Task: estimate the hybrid DFT (HSE06) result for the (11-20) surface plane of Sr2LaRh [R3m] (thickness t = 10.4 Å).
Answer: theoretical bandgap 0.0 eV

Task: estimate the HISS result for Y6AlTe2 [P-62m].
Answer: theoretical bandgap 0.0 eV